DFT results

amorphous In-Zn-O with In:Zn = 1:2, In atom (neighbours O at 2.13, 2.13, 2.17, 2.20, 2.25 and 2.35 Å; nearest metal Zn at 3.11 Å; 5.24 Å from the defect) at an O vacancy holding one H (charge 0; as H on metal; the missing O was bonded to 3 Zn; nearest metals Zn at 1.6 Å, Zn at 1.7 Å, Zn at 2.8 Å, Zn at 3.1 Å and In at 3.2 Å)
functional: LAK on r2SCAN geometries
remark: a learned potential made the glass; this form is never the stable one in HSE06
s-orbital spin population in the atom's PAW sphere: 0.001 electrons
p-electron spin moment of the atom within its PAW sphere: 0.000 electrons
net spin of d character in the atom's projector augmented-wave sphere: 0.000 electrons